compound & space group & theory & remark & highest Γ-point phonon frequency [cm^-1] \\
\hline
BaRu$_{2}$SbP & I4mm, No. 107 & PET-OMAD-S (machine-learned potential) & without LO-TO splitting & 361 \\
PbLaAlS$_{4}$ & P2$_{1}$/m, No. 11 & PET-MAD-S 1.6 (machine-learned potential) & without LO-TO splitting & 478 \\
Y2Pt4ZnAl3 & P-4m2 & SevenNet-0 (machine-learned potential) & without LO-TO splitting & 367 \\
Ti$_{2}$Nb$_{2}$B$_{3}$ & R$\bar{3}$m, No. 166 & MACE-MPA-0 (machine-learned potential) & without LO-TO splitting & 566 \\
MnNi$_{3}$S$_{4}$ & P$\bar{4}$3m, No. 215 & PET-OMat-S (machine-learned potential) & without LO-TO splitting & 427 \\
C10H7Sb3 & P-1 & rVV10 & without LO-TO splitting & 3089 \\
ordered NbCoSi$_{0.5}$Ge$_{0.5}$ & P$\bar{4}$m2, No. 115 & DFT-PBEsol & without LO-TO splitting & 358 \\
AgRhSi$_{2}$ & P2$_{1}$/m, No. 11 & DFT-PBEsol & without LO-TO splitting & 440 \\